| crystal | space group | system | functional | remark | result |
|---|---|---|---|---|---|
| RbFeS2 | C2/c, No. 15 | - | r2SCAN+rVV10 | - | Pugh's ratio B/G 2.14; longitudinal acoustic velocity 3.35 km/s; transverse elastic wave velocity vt 1.80 km/s; mean sound speed 2.00 km/s; Debye temp. 201 K; κL,min 0.44 W/(m·K) |
| Ni12SiSb3 | P4/mmm, No. 123 | - | r²SCAN | - | average atomic basin volume of nickel from Bader analysis 11.1 Å3; average atomic basin volume of silicon from Bader analysis 11.2 Å3; average atomic basin volume of antimony from Bader analysis 16.1 Å3 |
| KBa2Ga2F11 | I4/mmm | - | r²SCAN | - | Ga 4p orbital occupancy per atom 0.5; Ga 4p-band center vs. VBM (occupied states) -2.57 eV; F 2p orbital occupancy per atom 5.7; F 2p-band center vs. VBM (occupied states) -1.02 eV |
| TiPd6Cu | P4/mmm, No. 123 | - | r²SCAN | - | Ti 3d orbital occupancy per atom 2.6; barycentre of the filled part of the Ti 3d band referenced to the Fermi energy -2.57 eV; Pd 4d orbital occupancy per atom 9.3; barycentre of the filled part of the Pd 4d band referenced to the Fermi energy -2.87 eV; Cu 3d orbital occupancy per atom 9.8; barycentre of the filled part of the Cu 3d band referenced to the Fermi energy -2.08 eV |
| Mn3Ir | P63/mmc, No. 194 | - | r²SCAN | - | worst-axis ρ0λ 21.1 ×10⁻¹⁶ Ω m²; transport spin polarisation -43 % |
| Y4RhIr2 | R-3m | - | r²SCAN | - | ε2 at 3 eV excluding the intraband (Drude) term 8.9; ε2 at 5 eV excluding the intraband (Drude) term 9.5 |
| Ce3W2N6 | I4/mmm, No. 139 | - | r²SCAN | - | Ce spin moment magnitude (with SOC) 0.68 μ_B |
| CoPdPt2 | P4/mmm, No. 123 | - | r²SCAN | - | DOS at EF with SOC 0.86 per eV per atom |
| C12H12BIN2O3 | P-1 | - | r2SCAN+rVV10 | - | O 2p orbital occupancy per atom 4.9; O 2p-band center vs. VBM (occupied states) -3.75 eV; N 2p orbital occupancy per atom 3.8; N 2p-band center vs. VBM (occupied states) -4.91 eV; I 5p orbital occupancy per atom 5.0; I 5p-band center vs. VBM (occupied states) -1.39 eV |
| CaCu3Ni4O12 | Im-3 | - | r2SCAN+U | - | local magnetic moment on Cu 0.10 μ_B; local magnetic moment on Ni 1.02 μ_B; local magnetic moment on O -0.12 μ_B |
| CsAgYBr6 | C2, No. 5 | - | r2SCAN+rVV10 | - | Cs 5p orbital occupancy per atom 6.0; Cs 5p-band center vs. VBM (occupied states) -6.98 eV; Ag 4d orbital occupancy per atom 9.6; Ag 4d-band center vs. VBM (occupied states) -3.27 eV; Y 4d orbital occupancy per atom 1.7; Br 4p orbital occupancy per atom 5.5 |
| TaCrIr2 | P4/mmm | - | r²SCAN | - | density of states at the Fermi level 0.32 per eV per atom |
| C10H22Cl2N2O4 | P-1, No. 2 | - | r2SCAN+rVV10 | - | Cl quadrupolar coupling magnitude 68.1 MHz; maximum chlorine nuclear quadrupole resonance (NQR) frequency 34.0 MHz |
| Ti4W2Ge5 | Ibam, No. 72 | - | r²SCAN | - | CIELAB lightness L* 76; a* 1; CIELAB b* 3; C* value in CIELAB color space 3 |
| Y5Pd2Te2 | Cmce, No. 64 | - | r2SCAN+rVV10 | - | density of states at the Fermi level 0.84 per eV per atom |
| ordered AlSb0.5P0.5 | I-42d, No. 122 | - | r2SCAN+rVV10 | - | band gap pressure coefficient -20.3 meV/GPa; calculated dE_g/d ln V 1.48 eV; calculated volume deformation potential of the minimum direct band gap 1.48 eV; bulk modulus 72.6 GPa |
| C24H16Cu4N30 | P-1 | - | r2SCAN+rVV10 | - | stiffness matrix element C44 4.6 GPa; stiffness matrix element C55 7.4 GPa; stiffness matrix element C66 9.1 GPa; stiffness matrix element C14 1.4 GPa; stiffness matrix element C15 -4.2 GPa; stiffness matrix element C16 -5.9 GPa |
| Sr2SnSb2 | P4/mbm, No. 127 | Sb-121 Moessbauer spectrometry | r2SCAN+rVV10 | - | δIS (Sb, rel. to InSb) -0.59 mm/s; antimony nuclear quadrupole coupling e²Qq 13.36 mm/s; Vzz at the Sb nucleus -30.5 ×10²¹ V/m²; asymmetry parameter η of the Sb EFG tensor 0.64 |
| Mg3Zr2TiN6 | C2/m | - | r2SCAN shifted to the HSE06 gap | - | refractive index at 589 nm at 35° to the c axis 2.81; refractive index at 589 nm for light polarized at 48° to a 3.17; index of refraction for b-polarized light (589 nm) 3.19 |
| Rb2CaPaTe4 | P2/m | - | r2SCAN+rVV10 | - | Te 5s-band center vs. VBM (occupied states) -10.54 eV; Te 5p orbital occupancy per atom 4.9; Te 5p-band center vs. VBM (occupied states) -2.15 eV |
| ScTiCu4ZnAl | P4/mmm, No. 123 | - | r²SCAN | - | real part ε1 of the complex permittivity for 633 nm light -1.6; dielectric loss factor ε″ at 633 nm wavelength 12 |
| AgAu3S2 | R-3m | - | r2SCAN+rVV10 | - | electron DOS effective mass 1.2 mₑ; effective density of states in the conduction band at 300 K 3.2e+19 cm⁻³; energy offset of the second conduction band from the first 0.00 eV; effective hole mass 0.98 mₑ; effective hole mass for density of states calculations 2.3 mₑ; effective valence band density of states (300 K) 8.5e+19 cm⁻³ |
| VAs3O9 | Cc, No. 9 | - | r2SCAN+U | - | G 34.1 GPa; elastic modulus 83.4 GPa; Poisson coefficient 0.22; ρ 3.91 g cm⁻³; bulk modulus 47.7 GPa; elastic anisotropy index Aᵁ 0.45 |
| TmBO3 | C2/c | - | r2SCAN shifted to the HSE06 gap | 4f levels left out | E_onset (direct absorption, α = 1/μm) 7.75 eV; calculated energy difference ΔE (absorption onset minus band gap) 0.20 eV; E_onset (direct absorption, α = 10/μm) 8.09 eV; direct absorption coefficient at 589 nm 0.00 per μm; ideal PCE at 0.5 μm absorber thickness (direct transitions only) 0.0 % |